Simulation summary

interstitial O in amorphous In-Ga-Zn oxide (In:Ga:Zn = 1:1:2), at a site where it rests at charge 0 as a peroxide ion, with O bonded to Ga at 1.97 Å, Ga at 2.05 Å, and O bonded to Ga at 1.92 Å, Zn at 1.95 Å / DD-PBE0 (remark: a learned potential made the glass; not checked against measurements, and a related check on crystals missed; a single hole may be bound too weakly; one site in one model; includes a lasting rearrangement of the glass; a lower form of another sort isn't counted) / double acceptor level (-1/-2) below Ec: 1.90 eV / double acceptor level (-1/-2) above Ev: 1.60 eV